C₂H₅* → CH₃* + CH₂* on Co/Si-terminated CoSi(100) | harmonic transition-state theory on r2SCAN+rVV10//rev-vdW-DF2 (remark: the same calculation in rev-vdW-DF2 missed its lab check on barriers; the slab's lower magnetic state isn't used) | lg(k_fwd/s⁻¹) at 200 °C: -1.8 | lg(k_fwd/s⁻¹) at 300 °C: 0.8 | lg(k_fwd/s⁻¹) at 400 °C: 2.6 | base-10 logarithm of the per-site reverse rate constant in s⁻¹ at 300 °C and unit coverages: 2.1
AlHF* → AlF* + H* on Al/Ir-terminated IrAl(110) | harmonic transition-state theory on RPBE//rev-vdW-DF2 (remark: a bond is so stretched that an adsorbate may be little more than its pieces) | lg(k_fwd/s⁻¹) at 200 °C: 12.2 | lg(k_fwd/s⁻¹) at 300 °C: 12.4 | lg(k_fwd/s⁻¹) at 400 °C: 12.5
elementary step HBr* + O* → OH* + Br* on tetragonal MoSi₂(112) with Si termination | harmonic transition-state theory on r2SCAN+rVV10//rev-vdW-DF2 (remark: the same calculation in rev-vdW-DF2 missed its lab check on barriers; the surface itself rearranges) | log10 of the forward rate constant in site⁻¹ s⁻¹ at 200 °C and unit coverages: 13.0 | log10 of the forward rate constant in site⁻¹ s⁻¹ at 300 °C and unit coverages: 12.7 | log10 of the forward rate constant in site⁻¹ s⁻¹ at 400 °C and unit coverages: 12.6 | base-10 logarithm of the per-site reverse rate constant in s⁻¹ at 300 °C and unit coverages: -3.1
reaction Ru(dmpd)* + H* → Ru* + Hdmpd* on Ru(10-11), Hdmpd: 2,4-dimethyl-1,3-pentadiene, dmpd: 2,4-dimethylpentadienyl | harmonic transition-state theory on rev-vdW-DF2 (remark: this method missed its lab check on barriers; close to its periodic image, so may depend on the cell's size; the saddle is only one stage's, and another may be higher; DFT didn't follow the whole path; an earlier saddle may be higher) | log10 of the forward rate constant in site⁻¹ s⁻¹ at 200 °C and unit coverages: -1.6 | log10 of the forward rate constant in site⁻¹ s⁻¹ at 300 °C and unit coverages: 1.0 | log10 of the forward rate constant in site⁻¹ s⁻¹ at 400 °C and unit coverages: 2.8 | base-10 logarithm of the per-site reverse rate constant in s⁻¹ at 300 °C and unit coverages: 6.0
the reaction Al(iPr-amd)(C2H5)2* → Al(iPr-amd)(C2H5)* + C2H5* on Al-terminated θ-CuAl2(001), iPr-amd: N,N'-diisopropylacetamidinate | harmonic transition-state theory on rev-vdW-DF2 (remark: this method missed its lab check on barriers) | lg(k_fwd/s⁻¹) at 200 °C: 5.0 | lg(k_fwd/s⁻¹) at 300 °C: 6.3 | lg(k_fwd/s⁻¹) at 400 °C: 7.2 | base-10 logarithm of the per-site reverse rate constant in s⁻¹ at 300 °C and unit coverages: -0.1 | log10 of the reaction probability per gas-surface collision at 300 °C: -7.4
the reaction Al(N(CH3)2)3* + TaCl5* → Al(N(CH3)2)3Cl* + TaCl4* on Al-terminated Al3Ta(110) | harmonic transition-state theory on r2SCAN+rVV10//rev-vdW-DF2 (remark: the same calculation in rev-vdW-DF2 missed its lab check on barriers) | log10 of the forward rate constant in site⁻¹ s⁻¹ at 200 °C and unit coverages: -0.9 | log10 of the forward rate constant in site⁻¹ s⁻¹ at 300 °C and unit coverages: 1.6 | log10 of the forward rate constant in site⁻¹ s⁻¹ at 400 °C and unit coverages: 3.3
surface reaction SiN(ads) → N(ads) + Si(ads) on Si-terminated C54-phase TiSi₂(111) | harmonic transition-state theory on rev-vdW-DF2 (remark: this method missed its lab check on barriers) | lg(k_fwd/s⁻¹) at 200 °C: 6.7 | lg(k_fwd/s⁻¹) at 300 °C: 7.8 | lg(k_fwd/s⁻¹) at 400 °C: 8.6
reaction CH₃CHCH* → CH₃CCH* + H* on Ru/Si-terminated CsCl-type RuSi(110) | harmonic transition-state theory on RPBE//rev-vdW-DF2 | lg(k_fwd/s⁻¹) at 200 °C: 5.2 | lg(k_fwd/s⁻¹) at 300 °C: 6.6 | lg(k_fwd/s⁻¹) at 400 °C: 7.6 | base-10 logarithm of the per-site reverse rate constant in s⁻¹ at 300 °C and unit coverages: 9.5
SiH₂N(CH₃)₂* dissociation into N(CH₃)₂* and SiH₂* on Mo(110) | harmonic transition-state theory on r2SCAN+rVV10//rev-vdW-DF2 (remark: the same calculation in rev-vdW-DF2 missed its lab check on barriers) | lg(k_fwd/s⁻¹) at 200 °C: 9.0 | lg(k_fwd/s⁻¹) at 300 °C: 9.8 | lg(k_fwd/s⁻¹) at 400 °C: 10.4 | base-10 logarithm of the per-site reverse rate constant in s⁻¹ at 300 °C and unit coverages: 5.2
OH(a) → H(a) + O(a) dissociation step on the Ni(111) facet | harmonic transition-state theory on RPBE//rev-vdW-DF2 | lg(k_fwd/s⁻¹) at 200 °C: 3.9 | lg(k_fwd/s⁻¹) at 300 °C: 5.5 | lg(k_fwd/s⁻¹) at 400 °C: 6.7 | base-10 logarithm of the per-site reverse rate constant in s⁻¹ at 300 °C and unit coverages: 3.5
the reaction HCN* → CN* + H* on Al/Ni-terminated NiAl(110) | harmonic transition-state theory on optB88-vdW//rev-vdW-DF2 (remark: the same calculation in rev-vdW-DF2 missed its lab check on barriers) | lg(k_fwd/s⁻¹) at 200 °C: 3.4 | lg(k_fwd/s⁻¹) at 300 °C: 5.1 | lg(k_fwd/s⁻¹) at 400 °C: 6.4 | base-10 logarithm of the per-site reverse rate constant in s⁻¹ at 300 °C and unit coverages: 3.7 | log10 of the reaction probability per gas-surface collision at 300 °C: -1.9
carbon-depositing step CC(O)CHC(C)O* → CC(O)CHCO* + C* on the (211) face of rhodium | harmonic transition-state theory on r2SCAN+rVV10//rev-vdW-DF2 (remark: the same calculation in rev-vdW-DF2 missed its lab check on barriers; a much lower path may exist; the slab's lower magnetic state isn't used) | lg(k_fwd/s⁻¹) at 200 °C: -3.0 | lg(k_fwd/s⁻¹) at 300 °C: 0.1 | lg(k_fwd/s⁻¹) at 400 °C: 2.3 | base-10 logarithm of the per-site reverse rate constant in s⁻¹ at 300 °C and unit coverages: -2.0
reaction Co(acac)3* → Co(CH3C(O)CHC(CH2)O)(acac)2* + H* on Si-terminated CoSi2(111), acac: acetylacetonate | harmonic transition-state theory on optB88-vdW//rev-vdW-DF2 (remark: the same calculation in rev-vdW-DF2 missed its lab check on barriers) | lg(k_fwd/s⁻¹) at 200 °C: 3.3 | lg(k_fwd/s⁻¹) at 300 °C: 5.0 | lg(k_fwd/s⁻¹) at 400 °C: 6.2 | base-10 logarithm of the per-site reverse rate constant in s⁻¹ at 300 °C and unit coverages: -4.0 | log10 of the reaction probability per gas-surface collision at 300 °C: -6.8
AlH(CH₃)₂Cl* → AlH(CH₃)₂* + Cl* on Al/Rh-terminated RhAl(110) | harmonic transition-state theory on optB88-vdW//rev-vdW-DF2 (remark: the same calculation in rev-vdW-DF2 missed its lab check on barriers; a bond is so stretched that an adsorbate may be little more than its pieces; the barrier may be far too high, as the path may not begin at the reactant's lowest pose; only an estimate, as no saddle converged) | lg(k_fwd/s⁻¹) at 200 °C: 9.3 | lg(k_fwd/s⁻¹) at 300 °C: 9.8 | lg(k_fwd/s⁻¹) at 400 °C: 10.2 | base-10 logarithm of the per-site reverse rate constant in s⁻¹ at 300 °C and unit coverages: 8.8
the reaction CHCCHC* → CHCCH* + C* on Ir(111) | harmonic transition-state theory on RPBE//rev-vdW-DF2 | lg(k_fwd/s⁻¹) at 200 °C: -3.1 | lg(k_fwd/s⁻¹) at 300 °C: -0.2 | lg(k_fwd/s⁻¹) at 400 °C: 1.8 | base-10 logarithm of the per-site reverse rate constant in s⁻¹ at 300 °C and unit coverages: 0.8
*CH₃OH → *CH₃O + *H over Pt(111) | harmonic transition-state theory on RPBE//rev-vdW-DF2 | lg(k_fwd/s⁻¹) at 200 °C: 3.8 | lg(k_fwd/s⁻¹) at 300 °C: 5.3 | lg(k_fwd/s⁻¹) at 400 °C: 6.3 | base-10 logarithm of the per-site reverse rate constant in s⁻¹ at 300 °C and unit coverages: 12.3 | log10 of the reaction probability per gas-surface collision at 300 °C: -11.6